{"formula": "Ni5Se2Sn", "sg": "#139", "case": "two-dimensional crystal, 1-layer-thick film", "xc": "rVV10", "cleavage energy [J/m²]": 0.56}